First-principles data

With DFT-PBEsol, we obtain for SrPdSb in P63/mmc, no. 194 a stiffness matrix element C33 of 64.07 GPa, a stiffness matrix element C44 of 24.82 GPa, a νH of 0.318, a polycrystalline P-wave velocity of 3.791 km s⁻¹, a transverse sound velocity vt of the polycrystalline aggregate of 1.960 km s⁻¹ and a Debye characteristic temperature from elastic data of 219.0 K. With TASK, we obtain for antimony substituting for silicon (SbSi) in β-Mg2SiO4 (substituted fraction x = 1/4) a computed widest DOS gap near the Fermi level EF of 2.828 eV and a computed occupied-unoccupied gap of 0.904 eV. Experimentally, undoped Mg2SiO4 (forsterite, Pnma) has a band gap of 7.8 eV. Calculations on a neutral lanthanum-on-niobium antisite defect (LaNb) in LaNb2Al4 in I4/mmm, no. 139 (supercell size: 28 atoms) with DFT (LDA) yield a near-Fermi-level density of states (DOS, window half-width ≈ 0.4 eV) of 0.649 states/eV per atom. Calculations on the (110) surface of Hf5CN4 in C2/m, no. 12 (film 9.1 angstroms in thickness) with DFT (r2SCAN) yield a vacuum work function of 3.51 eV.